crystal; symmetry; theory; remark; result
In6Ni6Sc; Immm; r²SCAN; -; "nearest neighbours (Ni–Ni) 2.61 Å; nearest neighbours (Ni–In) 2.64 Å; nearest neighbours (Sc–In) 2.87 Å"
LaMgAgIn; F-43m; r²SCAN; -; states at the Fermi level 0.41 per eV per atom
NiMgCuF6; P42nm; HSE; -; computed least direct gap 4.30 eV
RhHf2As; P21/m; r²SCAN; -; "permittivity at 633 nm (ε1) 5.5; permittivity at 633 nm (ε2) 16"
Ca3YZn4; P4/mmm; r²SCAN; -; energy of formation -0.27 eV/atom
Hf5SrBa4O15; R-3m; r²SCAN; -; "energy above hull 9 meV/atom; cohesive energy 7.02 eV/atom; density 8.13 g/cm³; formation energy with spin-orbit coupling -3.642 eV/atom"
Ca2MnO4; Pbam; r²SCAN+U; -; mean spins with what they induce (Mn) 3 μB
K3NpO4(OH)2·2H2O; P21/c; r²SCAN shifted to the HSE06 gap with spin–orbit coupling; -; "refractive index at 589 nm (at 43° from c) 1.62; refractive index at 589 nm (along b) 1.74; refractive index at 589 nm (at 14° from a) 1.78"
C14H13N2O6V; P-1; HSE; -; "computed least direct gap 2.14 eV; computed band gap with spin-orbit coupling 2.13 eV"
Ag4Y3Ge2Si2; Immm; r²SCAN; -; "field gradient Vzz (Si) 3.04 ×10²¹ V/m²; field gradient's asymmetry (Si) 0.85"
PtNi3; C2/m; r²SCAN; -; "reflectance (450 nm) 65 %; reflectance (550 nm) 68 %; reflectance (633 nm) 70 %; reflectance (650 nm) 70 %"
CuPt5Mg2; I4/mmm; r²SCAN; -; "states at the Fermi level per eV per atom of its element (Pt 5d) 0.57; states at the Fermi level per eV per atom of its element (Cu 3d) 0.17"
C6H6ClNO2; P21/m; r²SCAN+rVV10 shifted to the HSE06 gap; -; "refractive index at 589 nm (along b) 1.51; refractive index at 589 nm (at 22° from a) 1.84; refractive index at 589 nm (at 12° from c) 1.92"
Ni2YSr3O8; Amm2; r²SCAN+U; -; "nearest neighbours (Ni–O) 1.89 Å; nearest neighbours (Y–O) 2.33 Å; nearest neighbours (Sr–O) 2.41 Å"
Ti3Ta2Rh; Cmmm; r²SCAN; -; "electrons per atom (filled shells, Ti 3d) 2.9; band centre from the Fermi level (filled shells, Ti 3d) -1.58 eV; electrons per atom (filled shells, Ta 5d) 4.2; band centre from the Fermi level (filled shells, Ta 5d) -1.63 eV; electrons per atom (filled shells, Rh 4d) 8.3; band centre from the Fermi level (filled shells, Rh 4d) -3.21 eV"
Mo6W3V2Nb; Cmmm; r²SCAN; -; computed band gap with spin-orbit coupling 0.00 eV
FeW4Ta5; P4/mmm; r²SCAN with spin–orbit coupling; -; "magnetic anisotropy constant 2.20 MJ/m³; magnetic anisotropy energy 2.2 meV per magnetic atom"
IrSrSb2; Cmcm; r²SCAN+rVV10; -; "permittivity at 633 nm (ε1) 1.3; permittivity at 633 nm (ε2) 13"
GaCo2Ca2C; Immm; r²SCAN; -; "mean Bader basin volume (Ca) 14.3 Å³; mean Bader basin volume (Co) 19.3 Å³; mean Bader basin volume (Ga) 23.4 Å³; mean Bader basin volume (C) 16.2 Å³"
Sm(NH2SO3)3·2H2O; P-1; r²SCAN+rVV10; -; "hole mass (along b) 9.0 m_e; hole mass (at 22° from a) 35 m_e; hole mass (at 22° from the normal to the ab plane) 47 m_e"
Zr2CoN; Cmcm; r²SCAN; With all its spins parallel, the crystal lies 16 meV per spin above this order in r2SCAN, which is far less than in the model. So its spins don't follow the model, and none of these values can be relied on; Curie Weiss temperature 300 K
Bi4ZrHf; P2/m; r²SCAN+rVV10; -; "absorption of a small sphere in water (400 to 700 nm) 9.7 μm²/μm³; absorption of a small sphere in water (700 to 1350 nm) 4.2 μm²/μm³"
TaS2; R-3m; r²SCAN+rVV10; -; "states at the Fermi level per eV per atom of its element (Ta 5d) 1.02; states at the Fermi level per eV per atom of its element (S 3p) 0.18"
Ag3Ru(NH3)6(CN)6·2H2O; P-1; r²SCAN+rVV10 shifted to the HSE06 gap; -; "refractive index at long wavelengths 1.72; electronic permittivity 2.96; refractive index at 589 nm 1.75; birefringence at long wavelengths 0.091; birefringence at 589 nm 0.083; onset of direct absorption at 1 per μm 4.69 eV"